With DFT (LDA), we obtain for a (100) slab of AgPSe (Pnma, No. 62) (12.3 Å thick layer) (remark: doubtful: it includes the strain energy of another functional's geometry) a surface energy σ of 0.3 J/m2.
Calculations on a (010) slab of Hf4Zr2CN5 (C2/m, No. 12) (14.5 Å thick layer) with DFT-PBEsol yield a surface energy σ of 3.0 J/m2.
Calculations on a (11-20) slab of Ga3AlP3Sb (R3m, No. 160) (4.0 Å thick layer) with hybrid DFT (HSE06) yield a surface energy σ of 0.5 J/m2.
Calculations on a (100) slab of Ni3CuAl2 (Cmmm, No. 65) (6.9 Å thick layer) with DFT (r2SCAN) yield a surface energy σ of 2.3 J/m2.
Calculations on a (010) slab of MgCoAs (Pnma, No. 62) (5.9 Å thick layer) with DFT (r2SCAN) yield a surface energy σ of 1.3 J/m2.
Calculations on the (101) surface of Sr2SbBr (I41/amd) (5.8 Å film) with hybrid DFT (HSE06) yield a surface energy σ of 0.4 J/m2.
With DFT (r2SCAN), we obtain for a (11-20) slab of TaMoN2 (P-3m1, No. 164) (4.3 Å thick layer) a surface energy σ of 2.7 J/m2.
Calculations on a (001) slab of Rh8Sn (I4/mmm, No. 139) (5.8 Å thick layer) with r2SCAN+D3(BJ) yield a surface energy σ of 2.7 J/m2.
With DFT (r2SCAN), we obtain for a (110) slab of Ca2Ag (Pnma, No. 62) (3.5 Å thick layer) a surface energy σ of 0.6 J/m2.
With DFT-PBEsol, we obtain for a (110) slab of Sr3CaS4 (P4/mmm, No. 123) (5.9 Å thick layer) a surface energy σ of 0.4 J/m2.
With vdW-DF-C09, we obtain for a (101) slab of MnAu4Ag (P4/mmm, No. 123) (9.4 Å thick layer) (remark: not the ground state; doubtful: it includes the strain energy of another functional's geometry) a surface energy σ of 1.9 J/m2.
Calculations on a (100) slab of Ir2Pt (I4/mmm, No. 139) (6.8 Å thick layer) with PET-MAD-S 1.6 (machine-learned potential) yield a surface energy σ of 2.6 J/m2.